r²SCAN predicts that the 11 O atoms (those within 4 Å of the defect) at an O vacancy (charge 0; the missing O was bonded to 2 Ga and 2 Zn; nearest metals Ga at 1.5 Å, Zn at 1.5 Å, Ga at 1.9 Å, Zn at 2.9 Å and Ga at 3.5 Å) in non-crystalline Ga-Zn oxide of metal composition Ga:Zn = 1:2 (remark: not checked against measurements; a learned potential made the glass) has an initial-state ⟨EB(defect) − EB(no defect)⟩ for the O 1s level of the same atoms of -0.02 eV. r²SCAN predicts that the 11 O atoms (those within 4 Å of the defect) at interstitial H (charge -1; as H on metal; nearest metals Ga at 1.5 Å, In at 2.5 Å, Ga at 2.6 Å, Ga at 3.1 Å and In at 3.4 Å) in non-crystalline In-Ga oxide of metal composition In:Ga = 2:1 (remark: not checked against measurements; a learned potential made the glass; usually not the lowest form at this charge; includes a lasting rearrangement of the glass; without the cell's charged background, about 0.2 eV higher per unit of positive charge) has an initial-state ⟨EB(defect) − EB(no defect)⟩ for the O 1s level of the same atoms of 0.07 eV. r²SCAN predicts that the 12 O atoms (those within 4 Å of the defect) at an O vacancy (charge +2; the missing O was bonded to 2 Ga and 1 Zn; nearest metals Ga at 2.5 Å, Zn at 2.7 Å, Ga at 2.7 Å, Ga at 2.9 Å and Ga at 3.1 Å) in amorphous phase of In-Ga-Zn-O with 1:2:1 cation stoichiometry (remark: not checked against measurements; a learned potential made the glass; without the cell's charged background, about 0.2 eV higher per unit of positive charge) has an initial-state ⟨EB(defect) − EB(no defect)⟩ for the O 1s level of the same atoms of 0.22 eV. r²SCAN gives the 12 O atoms (those within 4 Å of the defect) at interstitial H (charge -1; as H on metal; nearest metals In at 1.8 Å, Ga at 2.4 Å, Ga at 2.9 Å, In at 2.9 Å and Zn at 3.0 Å) in amorphous phase of In-Ga-Zn-O with 3:2:1 cation stoichiometry (remark: not checked against measurements; a learned potential made the glass; usually not the lowest form at this charge; without the cell's charged background, about 0.2 eV higher per unit of positive charge) an initial-state ⟨EB(defect) − EB(no defect)⟩ for the O 1s level of the same atoms of -0.07 eV. r²SCAN predicts that the 13 O atoms (those within 4 Å of the defect) at interstitial H (charge -1; as H on metal; nearest metals Ga at 1.6 Å, Zn at 1.8 Å, Ga at 2.8 Å, Ga at 2.9 Å and Ga at 3.0 Å) in amorphous In-Ga-Zn oxide (In:Ga:Zn = 1:4:1) (remark: not checked against measurements; a learned potential made the glass; usually not the lowest form at this charge; without the cell's charged background, about 0.2 eV higher per unit of positive charge) has an initial-state ⟨EB(defect) − EB(no defect)⟩ for the O 1s level of the same atoms of -0.25 eV. r²SCAN gives the 12 O atoms (those within 4 Å of the defect) at an O vacancy (charge 0; the missing O was bonded to 2 In and 2 Zn; nearest metals In at 1.7 Å, In at 2.0 Å, Zn at 2.1 Å, Zn at 2.5 Å and In at 3.6 Å) in non-crystalline In-Zn oxide of metal composition In:Zn = 1:1 (remark: not checked against measurements; a learned potential made the glass) an initial-state ⟨EB(defect) − EB(no defect)⟩ for the O 1s level of the same atoms of 0.04 eV. r²SCAN gives the 14 O atoms (those within 4 Å of the defect) at interstitial H (charge -1; as H on metal; nearest metals In at 1.8 Å, In at 2.1 Å, Zn at 3.0 Å, In at 3.1 Å and In at 3.4 Å) in amorphous phase of In-Ga-Zn-O with 4:1:1 cation stoichiometry (remark: not checked against measurements; a learned potential made the glass; usually not the lowest form at this charge; without the cell's charged background, about 0.2 eV higher per unit of positive charge) an initial-state ⟨EB(defect) − EB(no defect)⟩ for the O 1s level of the same atoms of -0.11 eV. PBEsol on HSE06 geometries predicts that the model's 2 O atoms bonded to two Hf and one In in the amorphous HfO2 in a stack of non-crystalline HfO2 layer over a non-crystalline InGaZn4O7 underlayer (remark: atoms' shifts narrowly missed their lab check; one small model of the interface) has a mean initial-state O 1s BE shift vs. the mean line inside the a-HfO2 of -0.12 eV, a lower end of the range of initial-state O 1s binding energy shifts from the average line inside the amorphous HfO2 of -0.16 eV and a maximum initial-state O 1s binding energy minus the corresponding average inside the amorphous HfO2 of -0.08 eV. r²SCAN gives the 20 O atoms (those within 4 Å of the defect) at an O vacancy with one H 3.6 Å away (charge -1; as H on metal; the missing O was bonded to 3 In; the metals nearest to the vacant site are Ga at 1.7 Å, In at 1.7 Å, In at 2.3 Å, In at 3.1 Å and In at 3.1 Å) in amorphous phase of In-Ga-Zn-O with 3:1:1 cation stoichiometry (remark: not checked against measurements; a learned potential made the glass; it may ionize in a larger cell; metals trap two of the electrons, and in HSE06 such forms are almost never as stable as charge +1; without the cell's charged background, about 0.2 eV higher per unit of positive charge) an initial-state ⟨EB(defect) − EB(no defect)⟩ for the O 1s level of the same atoms of -0.05 eV. r²SCAN gives the 90 O atoms in amorphous phase of In-Ga-Zn-O with 2:1:3 cation stoichiometry (defect-free, quenched sample 6) (remark: not checked against measurements; a learned potential made the glass) a mean initial-state ΔEB(O 1s) for the 3 sites with O–Zn coordination number 4 (zero at the mean of all O sites) of -0.18 eV. r²SCAN predicts that the 15 O atoms (those within 4 Å of the defect) at an O vacancy (charge 0; the missing O was bonded to 2 In and 1 Ga; nearest metals Ga at 1.6 Å, In at 1.7 Å, In at 2.7 Å, In at 2.9 Å and Ga at 3.4 Å) in non-crystalline In-Ga oxide of metal composition In:Ga = 1:2 (remark: not checked against measurements; a learned potential made the glass) has an initial-state ⟨EB(defect) − EB(no defect)⟩ for the O 1s level of the same atoms of 0.04 eV. r²SCAN predicts that the 13 O atoms (those within 4 Å of the defect) at interstitial H (charge -1; as H on metal; nearest metals Ga at 1.6 Å, Zn at 1.8 Å, Ga at 3.1 Å, In at 3.2 Å and Ga at 3.3 Å) in amorphous phase of In-Ga-Zn-O with 1:3:2 cation stoichiometry (remark: not checked against measurements; a learned potential made the glass; usually not the lowest form at this charge; without the cell's charged background, about 0.2 eV higher per unit of positive charge) has an initial-state ⟨EB(defect) − EB(no defect)⟩ for the O 1s level of the same atoms of -0.06 eV. r²SCAN predicts that the 10 O atoms (those within 4 Å of the defect) at interstitial H (charge -1; as H on metal; nearest metals In at 1.9 Å, In at 1.9 Å, In at 2.3 Å, In at 3.0 Å and Zn at 3.6 Å) in non-crystalline In-Zn oxide of metal composition In:Zn = 5:1 (remark: not checked against measurements; a learned potential made the glass; usually not the lowest form at this charge; without the cell's charged background, about 0.2 eV higher per unit of positive charge) has an initial-state ⟨EB(defect) − EB(no defect)⟩ for the O 1s level of the same atoms of -0.07 eV. r²SCAN predicts that the 10 O atoms (those within 4 Å of the defect) at an O vacancy (charge 0; the missing O was bonded to 5 Zn; nearest metals Zn at 1.9 Å, Zn at 2.0 Å, Zn at 2.1 Å, Zn at 2.4 Å and Zn at 2.6 Å) in amorphous Ga-Zn oxide (Ga:Zn = 1:5) (remark: not checked against measurements; a learned potential made the glass) has an initial-state ⟨EB(defect) − EB(no defect)⟩ for the O 1s level of the same atoms of 0.10 eV. r²SCAN predicts that the 14 O atoms (those within 4 Å of the defect) at an O vacancy (charge +2; the missing O was bonded to 3 In and 1 Zn; nearest metals In at 2.0 Å, Zn at 2.3 Å, In at 2.4 Å, In at 2.7 Å and In at 3.5 Å) in amorphous In-Zn oxide (In:Zn = 1:3) (remark: not checked against measurements; a learned potential made the glass; includes a lasting rearrangement of the glass; without the cell's charged background, about 0.2 eV higher per unit of positive charge) has an initial-state ⟨EB(defect) − EB(no defect)⟩ for the O 1s level of the same atoms of 0.14 eV. r²SCAN predicts that the 11 O atoms (those within 4 Å of the defect) at interstitial H (charge -1; as H on metal; nearest metals Ga at 1.7 Å, Zn at 1.8 Å, Ga at 2.7 Å, Ga at 3.1 Å and In at 3.2 Å) in amorphous phase of In-Ga-Zn-O with 2:3:1 cation stoichiometry (remark: not checked against measurements; a learned potential made the glass; usually not the lowest form at this charge; without the cell's charged background, about 0.2 eV higher per unit of positive charge) has an initial-state ⟨EB(defect) − EB(no defect)⟩ for the O 1s level of the same atoms of -0.09 eV. PBEsol on r²SCAN geometries gives the model's 5 O atoms bonded to three Zr and one Pt in the amorphous ZrO2 in a stack of a-ZrO2 with Pt(111) top and bottom electrodes (remark: atoms' shifts narrowly missed their lab check; one small model of the interface; the shift's zero is unsure by a few tenths of an eV) an average initial-state O 1s binding energy minus the mean value in the amorphous ZrO2 layer 3–5.5 Å from the metal of 0.93 eV, a lower end of the range of initial-state O 1s XPS shifts relative to the mean line 3 to 5.5 Å away from the metal in amorphous ZrO2 of 0.79 eV and an O 1s ΔBE (initial state, max) vs. the a-ZrO2 average at 3–5.5 Å from the metal of 1.07 eV. r²SCAN predicts that the 90 O atoms in non-crystalline Ga-Zn oxide of metal composition Ga:Zn = 1:1 (defect-free, quenched sample 4) (remark: not checked against measurements; a learned potential made the glass) has a mean O 1s core-level binding-energy shift in the initial-state approximation for the 31 sites coordinated by 2 Ga and 1 Zn, referenced to the mean of all O sites of -0.08 eV, a mean O 1s core-level binding-energy shift in the initial-state approximation for the 17 sites coordinated by 2 Ga and 2 Zn, referenced to the mean of all O sites of 0.35 eV, a mean initial-state ΔEB(O 1s) for the 6 sites with O–Ga coordination number 3 (zero at the mean of all O sites) of 0.30 eV, a mean O 1s core-level binding-energy shift in the initial-state approximation for the 3 sites coordinated by 3 Ga and 1 Zn, referenced to the mean of all O sites of 0.12 eV, a mean O 1s core-level binding-energy shift in the initial-state approximation for the 17 sites coordinated by 1 Ga and 2 Zn, referenced to the mean of all O sites of -0.36 eV and a mean O 1s core-level binding-energy shift in the initial-state approximation for the 12 sites coordinated by 1 Ga and 3 Zn, referenced to the mean of all O sites of 0.17 eV. r²SCAN gives the 14 O atoms (those within 4 Å of the defect) at an O vacancy holding one H (charge -1; as H on metal; the missing O was bonded to 1 In, 2 Ga and 1 Zn; nearest metals Ga at 1.5 Å, Zn at 1.7 Å, In at 2.4 Å, Ga at 2.5 Å and Ga at 2.9 Å) in amorphous-phase InGaZnO4 (remark: not checked against measurements; a learned potential made the glass; it may ionize in a larger cell; metals trap two of the electrons, and in HSE06 such forms are almost never as stable as charge +1; without the cell's charged background, about 0.2 eV higher per unit of positive charge) an initial-state ⟨EB(defect) − EB(no defect)⟩ for the O 1s level of the same atoms of -0.05 eV. r²SCAN gives the 11 non-hydroxyl O atoms (those within 4 Å of the defect) at interstitial H (charge -1; as a hydroxyl; nearest metals In at 2.5 Å, In at 2.6 Å, Zn at 2.6 Å, Zn at 2.7 Å and Zn at 2.7 Å) in amorphous phase of In-Ga-Zn-O with 3:1:2 cation stoichiometry (remark: not checked against measurements; a learned potential made the glass; metals trap two of the electrons, and in HSE06 such forms are almost never as stable as charge +1; includes a lasting rearrangement of the glass; without the cell's charged background, about 0.2 eV higher per unit of positive charge) an initial-state ⟨EB(defect) − EB(no defect)⟩ for the O 1s level of the same atoms of 0.08 eV. r²SCAN gives the 12 non-hydroxyl O atoms (those within 4 Å of the defect) at interstitial H (charge -1; as a hydroxyl; nearest metals Ga at 2.4 Å, Ga at 2.5 Å, Ga at 2.9 Å, Ga at 3.0 Å and Ga at 3.2 Å) in non-crystalline Ga-Zn oxide of metal composition Ga:Zn = 5:1 (remark: not checked against measurements; a learned potential made the glass; metals trap two of the electrons; includes a lasting rearrangement of the glass; without the cell's charged background, about 0.2 eV higher per unit of positive charge) an initial-state ⟨EB(defect) − EB(no defect)⟩ for the O 1s level of the same atoms of -0.07 eV. r²SCAN predicts that the 99 O atoms in amorphous phase of In-Ga-Zn-O with 2:1:1 cation stoichiometry (defect-free, quenched sample 8) (remark: not checked against measurements; a learned potential made the glass) has a mean O 1s core-level binding-energy shift in the initial-state approximation for the 7 sites coordinated by 2 In and 1 Ga, referenced to the mean of all O sites of -0.10 eV, a mean O 1s core-level binding-energy shift for the 12 sites with 2 In, 1 Ga and 1 Zn nearest neighbors (initial state, relative to the mean of all O sites) of 0.21 eV, a mean O 1s core-level binding-energy shift in the initial-state approximation for the 6 sites coordinated by 2 In and 2 Zn, referenced to the mean of all O sites of 0.11 eV, a mean initial-state ΔEB(O 1s) for the 4 sites with O–In coordination number 3 (zero at the mean of all O sites) of -0.31 eV, a mean O 1s core-level binding-energy shift in the initial-state approximation for the 12 sites coordinated by 3 In and 1 Ga, referenced to the mean of all O sites of 0.11 eV and a mean O 1s core-level binding-energy shift in the initial-state approximation for the 13 sites coordinated by 3 In and 1 Zn, referenced to the mean of all O sites of -0.24 eV. r²SCAN predicts that the 10 non-hydroxyl O atoms (those within 4 Å of the defect) at interstitial H (charge +1; as a hydroxyl; nearest metals In at 2.8 Å, Zn at 2.8 Å, In at 2.9 Å, Ga at 3.4 Å and In at 3.7 Å) in amorphous phase of In-Ga-Zn-O with 10:1:1 cation stoichiometry (remark: not checked against measurements; a learned potential made the glass; includes a lasting rearrangement of the glass; without the cell's charged background, about 0.2 eV higher per unit of positive charge) has an initial-state ⟨EB(defect) − EB(no defect)⟩ for the O 1s level of the same atoms of 0.03 eV. r²SCAN gives the 11 O atoms (those within 4 Å of the defect) at an O vacancy (charge +2; the missing O was bonded to 3 In; nearest metals In at 2.1 Å, In at 2.3 Å, In at 2.4 Å, In at 3.0 Å and In at 3.2 Å) in amorphous phase of In-Ga-Zn-O with 5:1:6 cation stoichiometry (remark: not checked against measurements; a learned potential made the glass; without the cell's charged background, about 0.2 eV higher per unit of positive charge) an initial-state ⟨EB(defect) − EB(no defect)⟩ for the O 1s level of the same atoms of 0.35 eV. r²SCAN gives the 12 O atoms (those within 4 Å of the defect) at an O vacancy (charge 0; the missing O was bonded to 4 In; nearest metals In at 1.7 Å, In at 2.4 Å, In at 2.5 Å, In at 2.8 Å and Zn at 3.7 Å) in non-crystalline In-Zn oxide of metal composition In:Zn = 2:1 (remark: not checked against measurements; a learned potential made the glass; includes a lasting rearrangement of the glass) an initial-state ⟨EB(defect) − EB(no defect)⟩ for the O 1s level of the same atoms of 0.35 eV.